DFT results

* In$_2$AlAs$_3$ in Imm2, No. 44, (010) surface plane, film 6.3 angstroms in thickness: PET-OMat-S (machine-learned potential) surface energy per unit area 0.51 J m⁻²
* Rh2NiGe in Fm-3m, neutral Ni vacancy, 32-atom cell: r²SCAN N(E) within ~0.4 eV of E$_F$ 0.702 states/eV per atom, DOS spin polarization near E$_F$ -60.82 %, M$_{tot}$ per cell 10.44 μ_B, largest local magnetic moment (spin contribution) 0.932 μ_B